## hydrogenated amorphous carbon (a-C:H) with 36% H (modelled as C96H54), one NO molecule, at one cell's bottleneck, in a ring of 17 C atoms, centred 1.46 Å from the nearest atom of the undisturbed glass, closest contact N to H 1.98 Å
transition-state theory on r²SCAN+rVV10 results
remark: not checked against measurements; the glass is a bond-switching model; the search can miss sites where the gas takes an electron or reacts; a lower path may be missing; uncertain by an order of magnitude or more; a real film may be far more permeable
log10 permeability coefficient (mol m⁻¹ s⁻¹ Pa⁻¹) for that cell at 200 °C, dilute gas: -31.1
log10 permeability coefficient (mol m⁻¹ s⁻¹ Pa⁻¹) for that cell at 400 °C, dilute gas: -26.5

## C-type yttrium oxide, Ce-for-Y substitution (CeY), lattice site of multiplicity 8 and Wyckoff letter a, bonded to 6 O, bond lengths averaging 2.28 Å
DD-RSH-CAM results
remark: the carriers may be the host's own; a charge may not be stable; not checked against measurements
lower end of the stable charge-state range: -1 e

## In-Zn-O in the amorphous phase (In:Zn at. ratio 1:2), O atom (of a hydroxyl; neighbours Zn at 2.02 Å (which has 4 O), In at 2.16 Å (5 O), In at 2.34 Å (6 O); H at 1.010 Å; 1.01 Å from the defect) at interstitial H (charge +1; as a hydroxyl; nearest metals Zn at 2.4 Å, Zn at 2.6 Å, Zn at 2.6 Å, In at 2.7 Å and In at 2.8 Å)
LAK on r²SCAN geometries results
remark: such values missed their lab check; a learned potential made the glass; the sign means little, as η is near 1
oxygen-17 quadrupolar coupling C_Q: -4.38 MHz
η<sub>Q</sub>: 0.91

## gaseous HfCl2(NMe2)2
PBE0-D3(BJ) results
dipole moment: 3.58 D
energy of the highest-lying occupied molecular orbital: -6.77 eV
calculated HOMO-LUMO separation: 6.08 eV
zero-point correction: 434.2 kJ/mol
entropy at 298 K and standard pressure: 514 J/(mol K)
harmonic ν̃ of the most intense IR band: 2988 cm-1

## amorphous SiO<sub>2</sub> with 4.1 OH/nm², reaction [C2H3O2]* + TiCl4 → Cl* + [C2H3O2]TiCl3 at a full inhibitor layer of acetic acid (bound by AcOH + OH* → C2H3O2* + H2O; 3.4 per nm²), A = 1.45 nm² per cell
r²SCAN+rVV10 results
remark: not checked against measurements; an unconfirmed saddle; one patch of a glass that a learned potential made; the slab has a lower form
E<sub>TS</sub> − E(separated reactants): 0.49 eV
activation barrier relative to the adsorbed state: 1.33 eV

## monoclinic hafnium oxide, Co interstitial (Co<sub>i</sub>), charge +3, spin 1, about Ci symmetry, nucleus: O with 4 Hf at 2.15 to 2.27 Å, 2.58 Å from the atom with the most spin, mean of 2 alike
DD-PBE0 on HSE06 geometries results
remark: the sign means little, as η is near 1
¹⁷O nuclear quadrupole coupling e²Qq/h: 1.55 MHz

## clean (100) surface of NiO, reaction Ni* + Hacac(g) → Ni(acac)* + H* (on O) at a top Ni atom (originally bonded to 5 O), surface area of 1.38 nm² per cell
RPBE//r²SCAN+rVV10 results
remark: not checked against measurements
ΔE<sub>rxn</sub> for the ligand-uptake step: 0.30 eV

## Pd<sub>3</sub>Te<sub>2</sub> (Cmcm, No. 63), r2SCAN-optimized geometry with lattice parameters a < c < b
HSE06 results
average carrier speed at the Fermi level: 7.31 ×10⁵ m/s